Simulation summary

bare W(110), reaction ZrCl4 → ZrCl3* + Cl* at a full inhibitor layer of butanethiol (bound by BuSH → C4H9* + S* + ½ H2; 2.7 per nm²), 1.48 nm² cell | r2SCAN+rVV10 (remark: the inhibitors move aside, over an unknown barrier) | Bader net atomic charge of the reacting W at the saddle point: 0.01 e | Bader net atomic charge of the reacting Zr at the saddle point: 2.09 e | Bader net atomic charge of the reacting Cl at the saddle point: -0.66 e